{"compound": "PaIBr6", "space_group": "C2/m", "method": "r2SCAN+rVV10", "m*_DOS (electrons) [m0]": 5.4, "Nc at 300 K [cm^-3]": 3.2e+20, "spacing of the two lowest CBs [eV]": 0.13, "effective hole mass [m0]": 4.8, "mdh* [m0]": 7.8, "effective density of states at the valence band edge at 300 K [cm^-3]": 5.5e+20}
{"compound": "Ca2MoF8", "space_group": "C2/m", "method": "r2SCAN+U", "m*_DOS (electrons) [m0]": 6.4, "Nc at 300 K [cm^-3]": 4.1e+20, "energy separation to the next conduction band of the same spin [eV]": 1.39, "separation between Ec↑ and Ec↓ [eV]": 0.93, "effective hole mass [m0]": 8.3, "mdh* [m0]": 4.9}
{"compound": "CsHo2Ag3Te5", "space_group": "Cmcm", "method": "r2SCAN+rVV10", "m*_DOS (electrons) [m0]": 0.81, "Nc at 300 K [cm^-3]": 1.8e+19, "spacing of the two lowest CBs [eV]": 0.00, "effective hole mass [m0]": 0.38, "mdh* [m0]": 0.49, "effective density of states at the valence band edge at 300 K [cm^-3]": 8.6e+18}
{"compound": "Li3Fe(BO3)2", "space_group": "P-1", "method": "r2SCAN+U", "m*_DOS (electrons) [m0]": 34, "Nc at 300 K [cm^-3]": 5e+21, "energy separation to the next conduction band of the same spin [eV]": 0.00, "effective hole mass [m0]": 17, "mdh* [m0]": 14, "effective density of states at the valence band edge at 300 K [cm^-3]": 1.3e+21}
{"compound": "RbNp(PO4)2", "space_group": "P-3", "method": "r2SCAN", "m*_DOS (electrons) [m0]": 17, "Nc at 300 K [cm^-3]": 1.8e+21, "energy separation to the next conduction band of the same spin [eV]": 0.00, "separation between Ec↑ and Ec↓ [eV]": 0.57, "mdh* [m0]": 17, "effective density of states at the valence band edge at 300 K [cm^-3]": 1.7e+21}
{"compound": "orthorhombic YF3", "space_group": "Pnma", "method": "r2SCAN", "m*_DOS (electrons) [m0]": 6.4, "Nc at 300 K [cm^-3]": 4.1e+20, "spacing of the two lowest CBs [eV]": 0.00, "effective hole mass [m0]": 9.6, "mdh* [m0]": 19, "effective density of states at the valence band edge at 300 K [cm^-3]": 2.1e+21}
{"compound": "Rb2LiAl3H12 (rubidium lithium aluminum hydride)", "space_group": "R-3m", "method": "r2SCAN", "m*_DOS (electrons) [m0]": 0.50, "Nc at 300 K [cm^-3]": 8.8e+18, "spacing of the two lowest CBs [eV]": 1.27, "effective hole mass [m0]": 0.93, "mdh* [m0]": 1.8, "effective density of states at the valence band edge at 300 K [cm^-3]": 6.3e+19}
{"compound": "SnGe2S6", "space_group": "C2/c", "method": "r2SCAN+rVV10", "m*_DOS (electrons) [m0]": 0.55, "Nc at 300 K [cm^-3]": 1e+19, "spacing of the two lowest CBs [eV]": 0.58, "effective hole mass [m0]": 1.8, "mdh* [m0]": 2.7, "effective density of states at the valence band edge at 300 K [cm^-3]": 1.1e+20}